Simulation summary

Rb3La3NpO8 in R-3m; r²SCAN+U; energy above hull 17 meV/atom; density 5.55 g/cm³